(0001) α-quartz SiO₂ surface (P3₂21), 5.5 Å thick by PBEsol => ionization potential 8.25 eV [lab value: SiO2 (amorphous): ionisation energy = 9.4 eV]